* RaVSeS₂ in Amm2: r2SCAN+rVV10 μ_0M_s 0.098 T, degree of spin polarisation at the Fermi energy 93 %